Calculated properties

Formula, Space group, Case, Method, Remark, Result
ordered Mg₀.₅Zn₀.₅O, P3m1, -, PBE, -, density 4.122 g/cm³; mean distance to the nearest neighbour 1.995 Å; lattice constant a 3.298 Å; lattice constant c 5.204 Å; shortest distance from Zn to another atom 2.005 Å
HfMoSi, Pnma, -, PBEsol, -, longest distance from Hf to its first shell of neighbours 3.052 Å
Si₈GeCSn₆, Cm, -, PBE, -, density of states within about 0.4 eV of the Fermi level 0.214 states/eV per atom
IrAl₃, R3̄m, -1.6% [11̄00] uniaxial strain, r2SCAN, -, lattice constant a 2.846 Å; lattice constant c 25.27 Å; density 7.603 g/cm³; mean distance to the nearest neighbour 2.615 Å; shortest distance from Al to its first shell of neighbours 2.562 Å; longest distance from Al to its first shell of neighbours 2.888 Å
GaTaGe2, P63mc, -, r2SCAN, -, energy of formation 0.36 eV per atom
ReSeO₆, P6/mmm, pressure: 4.5 GPa, LDA, -, volume 13.5 Å³ per atom
Co₃ZnF₈, P2/m, +1.5% [010] uniaxial strain, PBEsol, -, net moment 0.75 μB per atom
PbZnI₄, P3m1, "biaxial ε∥ = -1.2%, (0001) plane", HSE06@PBE, -, calculated band gap 1.94 eV
Nb7V, P2/m, +2.4% uniaxial strain along [010], PBEsol, -, "density of states within about 0.2 eV of the Fermi level 1.494 states/eV per atom; energy relative to the unstrained cell 1.612 meV/atom; uniaxial stress, positive in tension 1.061 GPa"
BaMoSb2, I4/mmm, -, LDA, doubtful, density of states within about 0.2 eV of the Fermi level 0.549 states/eV per atom
In₆PAs₅, P3m1, "biaxial ε∥ = +2.4%, (0001) plane", LDA, -, "energy relative to the unstrained cell 10.96 meV/atom; mean in-plane stress, positive in tension 2.695 GPa"
ordered In₀.₅Al₀.₅P₀.₅As₀.₅, R3m, -, revPBE+D3, -, energy of formation -0.38 eV per atom